Q: What does r²SCAN give for tetragonal ZrGaSn<sub>2</sub> (I4/mmm)?
A: The volume is 21.6 Å³/atom.

Q: What does r²SCAN give for monoclinic Mo<sub>4</sub>Rh<sub>2</sub>CoNi (P2<sub>1</sub>/m) (SL with (m, n) = (2, 2)) (remark: doubtful: the average over energy may be far from the value at the Fermi level itself, and can even change the other way)?
A: The density of states within about 0.4 eV of the Fermi level is 0.775 states/eV per atom.

Task: estimate the SevenNet-l3i5 (machine-learned potential) result for tetragonal MoCo<sub>2</sub>Al<sub>3</sub> (P4/mmm).
Answer: elastic constant C44 112.2 GPa, highest zone-centre vibration of the computed cell 398.7 cm⁻¹, Poisson's ratio (Hill average) 0.339, longitudinal speed of sound in a polycrystal 6.501 km/s, transverse speed of sound in a polycrystal 3.205 km/s and elastic Debye temperature 458.5 K

Task: estimate the HSE06 result for TaZrInGa (P4mm).
Answer: elastic constant C33 207.0 GPa, elastic constant C44 88.76 GPa, highest zone-centre vibration of the computed cell 233.5 cm⁻¹, Poisson's ratio (Hill average) 0.305, longitudinal speed of sound in a polycrystal 4.538 km/s and transverse speed of sound in a polycrystal 2.405 km/s

Task: estimate the r²SCAN+D3(BJ) result for HfSeTe (P-3m1).
Answer: formation energy -1.27 eV/atom

Task: estimate the HSE06+D3(BJ) result for Ti2Zr2TeSSe6 (Pm) (superlattice, 2/2 stacking).
Answer: calculated band gap 0.00 eV

Q: What does LDA give for cubic Cr<sub>2</sub>P (Fm-3m)?
A: The calculated band gap is 0.00 eV.

Q: What does PBEsol+DMFT give for CrMoAs4 (P-6m2) (1 + 1 superlattice)?
A: The largest lasting moment of a d shell in the paramagnet is 0.266 μB, the largest instantaneous moment of a d shell is 2.060 μB and the mass enhancement of the quasiparticles is 1.176.

Task: estimate the MACE-MPA-0 (machine-learned potential) result for orthorhombic PtGeO (Pca2<sub>1</sub>).
Answer: volume 14.6 Å³/atom

Measurements on SrY2S4 (orthorhombic, Pnma) find a band gap of 3.1 eV.
Task: estimate the r²SCAN result for monoclinic SrY<sub>2</sub>S<sub>4</sub> (P2/m).
Answer: calculated band gap 1.99 eV

Q: What does MACE-MPA-0 (machine-learned potential) give for hexagonal Ru<sub>2</sub>BC (P-6m2) (SL with (m, n) = (1, 1))?
A: The elastic constant C44 is 105.9 GPa, the Poisson's ratio (Hill average) is 0.337, the longitudinal speed of sound in a polycrystal is 7.897 km/s, the transverse speed of sound in a polycrystal is 3.919 km/s and the elastic Debye temperature is 609.9 K.

Measurements on AgGaS2 (I-42d) find a band gap of 2.64 eV (chalcopyrite).
Q: What does PBEsol give for chalcopyrite AgGaS2 (I-42d) (remark: doubtful: two programs disagree under PBEsol)?
A: The calculated band gap is 0.83 eV.